Simulation summary

- tetragonal Ca2Cu3InGa4 [P-4m2, #115], substitutional lead impurity at the indium site (Pb_In), 1 out of 4: SevenNet-0 (machine-learned potential) energy of substitution 0.50 eV
- Mg2Ge [P31m], Li substituting for Mg (4-fold site), 1 in 18: DFT (PBEsol) energy of substitution -0.20 eV
- rhombohedral Ti5W3C4 [R3m, #160], substitutional hafnium impurity at the tungsten site (Hf_W) (site 3 of 3), 1 out of 12: SOGGA (remark: doubtful: it includes the strain energy of another functional's geometry) energy of substitution -0.77 eV
- monoclinic Mg3Zn4O7 [C2, #5], substitutional chlorine impurity at the oxygen site (Cl_O) (site 3 of 4), 1 out of 14: r2SCAN meta-GGA energy of substitution 3.22 eV
- tetragonal CuHg2BS4 [I-4, #82], substitutional silver impurity at the mercury site (Ag_Hg) (site 1 of 2), 1 out of 8: HSE06 hybrid DFT (remark: doubtful: it includes the strain energy of another functional's geometry) energy of substitution 0.76 eV
- orthorhombic WPt2 [Immm, #71], substitutional lead impurity at the tungsten site (Pb_W), 1 out of 9: DFT (PBEsol) energy of substitution 2.30 eV
- ScZn2 [P63/mmc], Mg substituting for Zn (6-fold site), 1 in 24: r2SCAN+SOC (remark: doubtful: it includes the strain energy of another functional's geometry) energy of substitution 0.71 eV
- Sr2ZnIn2 [C2/m], Mg substituting for Zn, 1 in 6: MACE-MPA-0 (machine-learned potential) energy of substitution 0.18 eV
- KScTl2I6 [R3], Te substituting for I (site 1 of 2), 1 in 18: DFT (PBEsol) energy of substitution 2.03 eV
- Sb2Se2Te [R3m], Br substituting for Se (6-fold site), 1 in 14: rMS-RPBEl (remark: doubtful: it includes the strain energy of another functional's geometry) energy of substitution 0.42 eV
- rhombohedral ordered CdS0.75Se0.25 [R3m, #160], substitutional mercury impurity at the cadmium site (Hg_Cd) (site 1 of 8), 1 out of 24: DFT (PBEsol) energy of substitution 0.90 eV
- YNbN2 [P63/mmc], Ta substituting for Nb, 1 in 8: DFT (PBEsol) energy of substitution -0.01 eV
- monoclinic Zr4BTe4 [C2/m, #12], substitutional selenium impurity at the tellurium site (Se_Te) (4-fold site), 1 out of 12: PET-OMAD-S (machine-learned potential) energy of substitution -0.75 eV
- Si [Ia-3], Be substituting for Si, 1 in 64: BEEF-vdW (remark: doubtful: it includes the strain energy of another functional's geometry) energy of substitution 1.24 eV
- orthorhombic ordered CdS0.5Se0.5 [Pmm2, #25], substitutional mercury impurity at the cadmium site (Hg_Cd) (site 5 of 6), 1 out of 16: DFT-LDA (remark: doubtful: it includes the strain energy of another functional's geometry) energy of substitution 0.75 eV
- tetragonal ScPd4As2 [P42/mnm, #136], substitutional phosphorus impurity at the arsenic site (P_As), 1 out of 8: r2SCAN-L (remark: doubtful: it includes the strain energy of another functional's geometry) energy of substitution -0.69 eV